DFT results

| Compound | Symmetry | Theory | Remark | Enthalpy of formation [eV atom⁻¹] |
|---|---|---|---|---|
| GaSbPAs | #160 | SCAN | doubtful: it includes the strain energy of another functional's geometry | 0.01 |
| PbZnTe2 | P-6m2 | PET-OMat-S+D3(BJ) (machine-learned potential) | - | -0.11 |